DFT results

We ran DFT-r2SCAN on the Sr₂ScO₃F (1 0 0) surface [P4/nmm] (8.0 Å film) and found that its calculated smallest direct gap is 3.917 eV.
We ran DFT-HSE06 on the Ge₃Si (1 1 0) surface [I4̄2d] (11.9 Å film, hydrogen-capped) and found that its calculated smallest direct gap is 1.537 eV and its surface energy relative to the bulk and H2 molecules is 0.261 J/m².
When a nanosheet of HfTiS₄ [C2/m] (3 layers) is calculated with r2SCAN+D3(BJ), the calculated smallest direct gap is 0.635 eV.
We ran r2SCAN+D3(BJ) on a nanosheet of Po₂Bi₂S [R3̄m] (1 layer) and found that its calculated smallest direct gap is 1.072 eV.